[r2SCAN] Pb2CdSnTe4 (space group P4/mmm), P4mm order with 57% unlike pairs: energy relative to the P4mm order with 29% unlike pairs = 8.237 meV/atom